Simulation summary

[PBEsol on HSE06 geometries] amorphous Al2O3 on amorphous Si3N4, model's only N atom bonded to two Si in the amorphous Si3N4 in a stack (remark: atoms' shifts narrowly missed their lab check; one small model of the interface): nitrogen 1s core-level binding-energy shift (initial state) from the average over the amorphous Si3N4 interior = -1.72 eV